NiPdSb (P4/nmm) | r2SCAN | spectral extent of optical hyperbolicity 0.00 eV | mean imaginary dielectric constant ε₂ due to interband transitions at wavelengths of 800 to 2500 nm 31
SiBiP (P3m1) | r²SCAN+rVV10 | spectral extent of optical hyperbolicity 1.32 eV | mean imaginary dielectric constant ε₂ due to interband transitions at wavelengths of 800 to 2500 nm 0.72
calcium monosilicide (Pnma) | r2SCAN | spectral extent of optical hyperbolicity 0.07 eV | mean imaginary dielectric constant ε₂ due to interband transitions at wavelengths of 800 to 2500 nm 9.7
MgPt4Al3 (Pmma) | r2SCAN | spectral extent of optical hyperbolicity 0.00 eV | mean imaginary dielectric constant ε₂ due to interband transitions at wavelengths of 800 to 2500 nm 39
SrRhPdBi₂ (P2₁/m) | r²SCAN+rVV10 | spectral extent of optical hyperbolicity 0.00 eV | mean imaginary dielectric constant ε₂ due to interband transitions at wavelengths of 800 to 2500 nm 28
Ba₅AuZn₄ (P4/mmm) | r2SCAN | spectral extent of optical hyperbolicity 0.00 eV | mean imaginary dielectric constant ε₂ due to interband transitions at wavelengths of 800 to 2500 nm 20
Rh5Si2B (Pbam) | r2SCAN | spectral extent of optical hyperbolicity 0.00 eV | mean imaginary dielectric constant ε₂ due to interband transitions at wavelengths of 800 to 2500 nm 50
SrIr₂Zn₅ (Immm) | r2SCAN | spectral extent of optical hyperbolicity 0.00 eV | mean imaginary dielectric constant ε₂ due to interband transitions at wavelengths of 800 to 2500 nm 25